| crystal | system | functional | remark | result |
|---|---|---|---|---|
| a shorted capacitor of polar (Pca21) Hf0.5Zr0.5O2 (001) between Mo(110) electrodes | 8 cation planes thick, ordered alloy, at +2% biaxial strain, bcc Mo strained to fit the film, abrupt single-domain model, polarization counted from cubic fluorite | r²SCAN+rVV10 | this method missed its lab check; includes any change in the interface's bonding | change in the interfacial barrier EC − EF on ferroelectric switching (P away from minus toward the electrode) -0.14 eV; effective screening length of the electrodes -0.012 Å |
| a shorted capacitor of wurtzite AlN (0001) between Ti-ended TiN(111) electrodes | 8 cation planes thick, rock-salt TiN strained to fit the film, abrupt single-domain model, with 2/3 N added for each outermost cation at its top interface, at the bottom electrode | LDA on r²SCAN+rVV10 geometries | the same calculation in r2SCAN+rVV10 missed its lab check; an electrode reconstructed; includes any change in the interface's bonding | change in the interfacial barrier EC − EF on ferroelectric switching (P away from minus toward the electrode) -0.27 eV |
| short-circuited W(110)/HfO2(001)/W(110) capacitor with a polar Pca2_1 film | 8 cation planes thick, bcc W strained to fit the film, abrupt single-domain model, polarization counted from cubic fluorite, with 1 O removed for each outermost cation at its top interface, at the top electrode | TASK on r²SCAN+rVV10 geometries | the same calculation in r2SCAN+rVV10 missed its lab check; includes any change in the interface's bonding | change in the interfacial barrier EC − EF on ferroelectric switching (P away from minus toward the electrode) 1.23 eV |
| short-circuited W(110)/ZrO2(001)/W(110) capacitor with a polar Pca2_1 film | 8 cation planes thick, bcc W strained to fit the film, abrupt single-domain model, polarization counted from cubic fluorite, with 1/2 O added for each outermost cation at its top interface, at the top electrode | PBEsol on r²SCAN+rVV10 geometries | the same calculation in r2SCAN+rVV10 missed its lab check; includes any change in the interface's bonding | change in the interfacial barrier EC − EF on ferroelectric switching (P away from minus toward the electrode) 0.21 eV |